compound, symmetry, theory, remark, "E_mix (ref. ZrGe2 and TaGe2, both P6222) [meV per atom]"
ZrTa2Ge6, #21, TPSS, doubtful: it includes the strain energy of another functional's geometry, -13.91